Calculated properties

Within PBE0-D3(BJ)//ωB97X-D3(BJ), the gas-phase dissociation SiH2(iBu) → SiH(iBu) + H (remark: not checked against measurements) is found to have a BDE(0 K) of 2.95 eV. An O atom (bonded to 2 In and 1 Ga; to 2 In, 1 Ga and 1 Zn without the defect; 3.84 Å from the defect) at interstitial H (charge +1; as a hydroxyl; nearest metals In at 2.6 Å, Ga at 2.6 Å, In at 2.6 Å, Ga at 2.6 Å and In at 2.9 Å) in amorphous oxide with a metal composition of In:Ga:Zn = 2:1:1 was studied in r2SCAN meta-GGA (remark: not checked against measurements; a learned potential made the glass; includes a lasting rearrangement of the glass; without the cell's charged background, about 0.2 eV higher per unit of positive charge; with the core hole its sign may differ), where its initial-state O 1s core-level shift (CLS) from the mean O binding energy in the defect-free film equals 0.02 eV and its initial-state O 1s core-level binding energy shift relative to the same atom in the defect-free structure equals -0.12 eV.